compound, symmetry, system, theory, remark, result, lab value
potassium cadmium antimonide KCdSb, P4/nmm, -, r2SCAN, without LO-TO splitting, highest Γ-point phonon frequency 145 cm⁻¹, -
vanadium tungsten oxide V3WO8, P1, -, PBE, -, volume 10 Å3/atom, -
vanadium(II) fluoride (VF2), P4_2/mnm, +1% biaxial strain in the (001) plane, PBE, -, lattice parameter along the a axis 4.877 angstrom; c 3.259 angstrom; ρ 3.810 g cm⁻³; avg. NN distance rNN 2.107 angstrom; minimum first-shell coordination distance d_min of F 2.107 angstrom; maximum first-shell bond length around fluorine 2.111 angstrom, "unstrained VF2 (rutile, P42/mnm): a = 4.8, c = 3.24 Å (X-ray diffraction); unstrained VF2 (tetragonal, P42/mnm): density = 3960 kg/m³"
FeMgClBr3, -, two-dimensional structure, r2SCAN, -, magnetization M 0.7 Bohr magnetons per atom, -